r2SCAN predicts that the tantalum interstitial (Taᵢ) in zinc-blende ZnS has a net atomic charge of Ta from Bader analysis, defect charge state +5 of 2.07 e, a net atomic charge of Ta from Bader analysis, defect charge state +4 of 1.82 e, a net atomic charge of Ta from Bader analysis, defect charge state +3 of 1.65 e, a net atomic charge of Ta from Bader analysis, defect charge state +2 of 1.36 e, a net atomic charge of Ta from Bader analysis, defect charge state +1 of 1.21 e and a net atomic charge of Ta from Bader analysis, defect charge state -1 of 1.10 e.

r2SCAN+rVV10 gives Ta on Ge's site in Ge4SeS3 (P-1) (an ordered alloy, on the 2i site with 3 S neighbours at a mean 2.44 Å) (remark: this charge state isn't settled) a net atomic charge of Ta from Bader analysis, defect charge state 0 of 1.47 e and a net atomic charge of Ta from Bader analysis, defect charge state -1 of 1.45 e.

r2SCAN gives the tantalum interstitial (Taᵢ) in magnesium aluminate spinel (Fd3̄m) a net atomic charge of Ta from Bader analysis, defect charge state -1 of -0.53 e.